Task: estimate the GGA-PBEsol result for cubic intermetallic Cu7Co in Fm-3m, cubic (remark: not the ground state; without LO-TO splitting).
Answer: highest zone-center phonon 275 cm⁻¹

Q: What does GGA-PBEsol give for CsLi2TeI in I4mm?
A: The calculated band gap is 2.73 eV.